Computed values

1. HfZrO4 (P-1), interstitial Ar, an ordered alloy: DD-RSH-CAM (remark: this charge state isn't settled) shortest Ar–O separation, defect charge +2 2.48 Å, shortest Ar–O separation, defect charge 0 2.35 Å, shortest Ar–O separation, defect charge -1 2.38 Å, shortest Ar–O separation, defect charge -2 2.40 Å